crystal	symmetry	system	theory	remark	result
a-InGaZnO<sub>4</sub> model prepared by cooling at 270 K/ps	-	O atom (bonded to 1 In, 1 Ga and 1 Zn; 3.28 Å from the defect) at an O vacancy holding two H (charge 0; as two H on metals; the missing O was bonded to 3 Zn; nearest metals Zn at 1.6 Å, Zn at 2.1 Å, Zn at 2.3 Å, Zn at 3.1 Å and In at 3.7 Å)	HSE06 on r2SCAN geometries	such values missed their lab check; a learned potential made the glass	oxygen-17 quadrupolar coupling C_Q 5.38 MHz
α-alumina	-	As<sub>Al</sub> center, charge -1, spin 1/2, about C3 symmetry, nucleus: Al with 6 O at 1.87 to 1.98 Å, 3.19 Å from the atom with the most spin	DD-PBE0 on HSE06 geometries	-	e²qQ/h of ²⁷Al 2.36 MHz; spin-up minus spin-down electron count in the atom's Voronoi cell 0.010 electrons
clean Cu(111)	-	reaction [C2H5O]* + Hf(NMe2)4 → NMe2* + [C2H5O]Hf(NMe2)3 (Hf(NMe2)4 = tetrakis(dimethylamido)hafnium) at a full inhibitor layer of ethanol (bound by EtOH → C2H5O* + ½ H2; 4.7 per nm²), less one molecule per cell,, supercell area of 1.48 nm²	rev-vdW-DF2//r2SCAN+rVV10	not checked against measurements	ΔE, separated reactants → separated products -0.29 eV
gas-phase silylation Pt(CH3)2(cod) + Si2H6 → Pt(SiH3)(CH3)(cod) + SiH3CH3	-	cod: 1,5-cyclooctadiene	PBE0-D3(BJ)//ωB97X-D3(BJ)	not checked against measurements	relative enthalpy ΔH of the singlet TS in step 2 of 2 at 298 K (separated reactants as zero) 18.6 kJ/mol
the gas-phase dissociative ionization e⁻ + MoCp2H2 → MoCpH2 + Cp⁺ + 2 e⁻	-	-	ωB97M-V//ωB97X-D3(BJ)	not checked against measurements	0 K thermochemical limit for the reaction 13.21 eV
clean α-MoO<sub>3</sub>(010) surface	-	ligand transfer O* + BBr3 → O-BBr2* + Br*, which hands Br to a top Mo atom (originally bonded to 6 O), cell area 1.29 nm²	r2SCAN+rVV10	not checked against measurements; a higher saddle may lie on the way; the saddle covers only part of the step; the slab may be too thin	reverse activation energy 0.19 eV
Ir1 Lu1 Si1	Pnma, no. 62	r2SCAN-relaxed structure, b < a < c	LAK	-	average carrier speed at the Fermi level 3.87 ×10⁵ m/s
a shorted capacitor of polar (Pca21) Hf0.5Zr0.5O2 (111) between Ru(0001) electrodes	-	6 cation planes thick, ordered alloy, hcp Ru strained to fit the film, abrupt single-domain model, polarization counted from cubic fluorite, with 1/4 O removed for each outermost cation at its top interface, polarized away from the top interface	r2SCAN+rVV10	not checked against measurements; includes any change in the interface's reconstruction	uncorrected oxygen removal energy at the stoichiometric interface with respect to O<sub>2</sub> at 0 K 3.85 eV per O removed
amorphous In-Ga-Zn oxide (In:Ga:Zn = 2:1:2)	-	Zn atom (bonded to 4 O; 3.69 Å from the defect) at an O vacancy (charge 0; the missing O was bonded to 1 In, 1 Ga and 2 Zn; nearest metals Zn at 1.6 Å, Ga at 1.8 Å, Zn at 1.8 Å, In at 2.9 Å and Zn at 3.4 Å)	r²SCAN	not checked against measurements; a learned potential made the glass; with the core hole its sign may differ	initial-state Zn 1s core-level shift (CLS) from the mean Zn binding energy in the defect-free film 0.17 eV; ΔE<sub>B</sub>(Zn 1s, initial state) with respect to the same site in the defect-free cell -0.13 eV
gaseous TiO	-	name: titanium monoxide	PBE0-D3(BJ)//ωB97X-D3(BJ)	not checked against measurements	vertical ionization energy 7.01 eV; E(neutral) − E(anion) with both at the neutral equilibrium geometry 1.02 eV; AEA 1.04 eV; vertical detachment energy of the anion 1.06 eV
gaseous Mo(O)Me⁻	-	triplet, anion of: methyloxomolybdenum	ωB97X-D3(BJ)	a ground state's spin is unsure	distance between Mo and O 1.688 Å; distance between Mo and C 2.152 Å; θ_C-Mo-O 125 °
4H-SiC	P63mc	Cd on Si's site, on the hexagonal site of Si, net spin 3 μB at charge +1 and 2 μB at charge 0	HSE06	such values missed their lab check	PL FWHM (0 K, electron capture, initial charge +1) 0.34 eV
amorphous SiO2 with 4.1 OH per nm²	-	etch step (*O)Si(OH)3 + H2O(g) → *OH + Si(OH)4(g) (H2O breaking the last Si-O back bond; once the site has reacted with 2 H2O), at the Si that starts bonded to O at 1.62, O at 1.63, O at 1.63 and O at 1.63 Å, whose 1.63 Å bond breaks, 1.45 nm² cell	HSE06-D3(BJ)//r2SCAN+rVV10	not checked against measurements; one patch of a glass that a learned potential made; one site of one small amorphous model; the surface is metastable, as it has a lower form	E<sub>ads</sub> = E(surface + reactant) − E(surface) − E(reactant) -0.65 eV; E(separated products) − E(separated reactants) 0.80 eV; reaction energy before product desorption (relative to isolated reactants) -0.01 eV; E<sub>des</sub> of the gaseous product 0.80 eV
5-layer stack of MoS2 in AbA BcB AbA BcB CbC stacking	-	stacking written from the bottom layer up, anion sites capitalized	r2SCAN+rVV10	not checked against measurements	VB edge position at Γ relative to E<sub>vac</sub> on the upper side -5.539 eV; VBM weight on layer 1 from the bottom 6 %; VBM weight on layer 2 from the bottom 27 %; VBM weight on layer 3 from the bottom 35 %; VBM weight on layer 4 from the bottom 26 %; VBM weight on layer 5 from the bottom 6 %
Si0.5Ge0.5(100), with OH on each dimer's Si and H on its Ge, on alternate sides of the row	-	butanethiol adsorbed, supercell area of 1.22 nm²	rev-vdW-DF2//r2SCAN+rVV10	not checked against measurements; one random arrangement of the alloy	adsorption energy of the intact molecule, negative when bound -0.64 eV
the reaction SiCl3F* → SiCl3* + F* on Si-terminated CoSi2(111)	-	-	r2SCAN+rVV10//rev-vdW-DF2	not checked against measurements	surface reaction energy ΔE, each adsorbate in its own cell -0.61 eV